Simulation summary

Formula  System  Method  Remark  Result
H-covered Si(110)  reaction Ga(CH3)3(g) + H* → Ga(CH3)2* + CH4(g) (exchange with a surface group; the two bonds swap partners) at a surface Si atom, 1.25 nm² cell  transition-state theory on HSE06-D3(BJ)//r2SCAN+rVV10  not checked against measurements  log10 of the number of barrier crossings per second per free site from the gas at 1 Torr and 400 °C -6.3; log10 of the number of barrier crossings per second per free site from the gas at 1 Torr and 600 °C -4.8; log10 of the number of barrier crossings per second per free site from the gas at 1 Torr and 800 °C -3.7; log10 of the number of barrier crossings per second per free site from the gas at 1 Torr and 1000 °C -3.0; log_10 k(400 °C) for barrier crossing by the adsorbed reactant (k in s⁻¹) 2.2; log_10 k(600 °C) for barrier crossing by the adsorbed reactant (k in s⁻¹) 4.5
hydrogen-passivated (2×1) reconstruction of the silicon (001) surface, outside the reaction site  reaction Si2H6(g) → Si2H5* + H* (dissociative adsorption; Si2H5 goes to the Ge atom and H to the Si atom) at the two atoms of one dimer (bare Si and bare Ge), cell cross-section 2.36 nm² parallel to the surface  transition-state theory on RPBE//r2SCAN+rVV10  r2SCAN+rVV10 missed its lab check on barriers  log10 of the number of barrier crossings per second per free site from the gas at 1 Torr, 400 °C -1.8; log10 of the number of barrier crossings per second per free site from the gas at 1 Torr, 600 °C -0.9; log10 of the number of barrier crossings per second per free site from the gas at 1 Torr, 800 °C -0.4; log10 of the number of barrier crossings per second per free site from the gas at 1 Torr, 1000 °C 0.1
non-crystalline SiO$_{2}$ with free OH at an areal density of 1.4 nm⁻²  etch step (*O)3Si(OH) + HF(g) → (*O)2SiF(OH) + *OH (HF breaking the Si-O back bond), at the Si atom initially coordinated to four O atoms at 1.62, 1.63, 1.65 and 1.66 Å, breaking the 1.66 Å bond, 1.45 nm² supercell  transition-state theory on HSE06-D3(BJ)//r2SCAN+rVV10  r2SCAN+rVV10 missed its lab check on barriers; one patch of a glass that a learned potential made; one site of one small amorphous model; the surface is metastable, as it has a lower form  decadic logarithm of the barrier-crossing frequency per vacant site in s⁻¹ from the gas at 1 Torr and 25 °C -4.5; decadic logarithm of the barrier-crossing frequency per vacant site in s⁻¹ from the gas at 1 Torr and 250 °C -1.6; decadic logarithm of the barrier-crossing frequency per vacant site in s⁻¹ from the gas at 1 Torr and 600 °C 0.1; log10 of the forward rate constant (s⁻¹) at 25 °C, starting from the adsorbed reactant -0.5; log10 of the forward rate constant (s⁻¹) at 250 °C, starting from the adsorbed reactant 4.8; log10 of the forward rate constant (s⁻¹) at 600 °C, starting from the adsorbed reactant 7.6
H-covered AlN(0001) surface  reaction GaCl3(g) + H* → GaCl2* + HCl(g) (exchange with a surface group; the molecule's Cl atom bonds to the surface group's H atom, and the rest of the molecule stays on the surface) at a surface Al atom, 75% H coverage of the top-layer atoms, lateral cell area 1.00 nm²  transition-state theory on r2SCAN+rVV10  not checked against measurements  log10 of the number of barrier crossings per second per free site from the gas at 1 Torr, 1100 °C 3.6; log10 of the number of barrier crossings per second per free site from the gas at 1 Torr, 1350 °C 3.4; log10 of the number of barrier crossings per second per free site from the gas at 1 Torr, 1600 °C 3.3; base-10 logarithm of the rate constant (s⁻¹) at 1100 °C, with the adsorbed state as the initial state 7.5; base-10 logarithm of the rate constant (s⁻¹) at 1350 °C, with the adsorbed state as the initial state 8.4; base-10 logarithm of the rate constant (s⁻¹) at 1600 °C, with the adsorbed state as the initial state 9.1
H-terminated 4H-SiC(0001)  reaction NH3(g) + H* → NH2* + H2(g) (exchange with a surface group; the two bonds swap partners) at a surface Si atom, cell cross-section 0.98 nm² parallel to the surface  transition-state theory on HSE06-D3(BJ)//r2SCAN+rVV10  not checked against measurements  log10 of the number of barrier crossings per second per free site from the gas at 1 Torr, 1100 °C -2.4; log10 of the number of barrier crossings per second per free site from the gas at 1 Torr, 1350 °C -1.6; log10 of the number of barrier crossings per second per free site from the gas at 1 Torr, 1600 °C -1.0
β-Si3N4(0001) with 6.0 NH2 and 6.0 NH per nm²  reaction N-GaEt2* + NH3 → N-GaEt(NH2)* + C2H6 (co-reactant's ligand exchange; following N-H* + GaEt3 → N-GaEt2* + C2H6; the grafted Ga is bonded to one N and one NH2 of the surface), 1.50 nm² cell  transition-state theory on r2SCAN+rVV10  this method missed its lab check on barriers  log10 of the number of barrier crossings per second per free site from the gas at 1 Torr, 100 °C -10.6; log10 of the number of barrier crossings per second per free site from the gas at 1 Torr, 200 °C -7.6; log10 of the number of barrier crossings per second per free site from the gas at 1 Torr, 300 °C -5.6; log10 of the number of barrier crossings per second per free site from the gas at 1 Torr, 400 °C -4.2; base-10 logarithm of the rate constant (s⁻¹) at 100 °C, with the adsorbed state as the initial state -6.0; base-10 logarithm of the rate constant (s⁻¹) at 200 °C, with the adsorbed state as the initial state -1.9
Ge(111) with a monolayer of H (one on each outermost Ge atom)  etch step (*Ge)3GeH + HCl(g) → (*Ge)2GeHCl + *GeH (HCl breaking the Ge-Ge back bond), computational cell spanning 1.25 nm² in the surface plane  transition-state theory on RPBE//r2SCAN+rVV10  r2SCAN+rVV10 missed its lab check on barriers  decadic logarithm of the barrier-crossing frequency per vacant site in s⁻¹ from the gas at 1 Torr and 25 °C -30.7; decadic logarithm of the barrier-crossing frequency per vacant site in s⁻¹ from the gas at 1 Torr and 250 °C -16.1; decadic logarithm of the barrier-crossing frequency per vacant site in s⁻¹ from the gas at 1 Torr and 600 °C -8.2